First-principles data

HSE06 predicts that Al2GeTe (space group No. 122) (temperature: 300) has a largest eigenvalue of the κl tensor at 300 K (HSE06 + BTE) of 22.58 W/m-K, an isotropic average of κl at 300 K in the absence of isotopic disorder (HSE06 Boltzmann transport calculation) of 23.46 W/m-K, a τ_4ph⁻¹/τ_tot⁻¹ for heat-carrying phonons at T = 300 K (HSE06, Boltzmann equation) of 8.8 %, a phonon MFP at 50% of cumulative κL at 300 K from the HSE06 Boltzmann transport equation of 339.1 nm, a 300 K lattice thermal conductivity (LTC) along a from the Peierls–Boltzmann equation using HSE06 of 22.58 W/m-K and a BTE-calculated LTC along the b axis at 300 K using HSE06 of 22.58 W/m-K.
r²SCAN predicts that ScCa2NaO4 (space group No. 65) has an average volume per atom of 12.8 Å3/atom.